Calculations on neutral N(i) in monoclinic La-Pd-Cu compound LaPd6Cu6 in C2/m (vs. pure elements, 26 atoms/cell) with PET-MAD-S 1.6 (machine-learned potential) yield a formation energy E_f of 1.17 eV.
Calculations on neutral Te(Se) (site 1 of 3) in trigonal Hg2Cd4Se3Te3 in P3m1 (vs. pure elements, 36 atoms/cell) with DFT-HSE06 (remark: doubtful: it includes the strain energy of another functional's geometry) yield a formation energy E_f of 0.23 eV.
With DFT-HSE06, we obtain for neutral Al(In) in tetragonal Zr-In-Al compound Zr2InAl in P4/mmm (vs. pure elements, 32 atoms/cell) (remark: doubtful: it includes the strain energy of another functional's geometry) a formation energy E_f of 0.04 eV.
With DFT-HSE06, we obtain for neutral Zr(Pb) in monoclinic Tl2PbZrS4 (thallium lead zirconium sulfide) in C2/c (vs. pure elements, 32 atoms/cell) (remark: doubtful: it includes the strain energy of another functional's geometry) a formation energy E_f of -1.09 eV.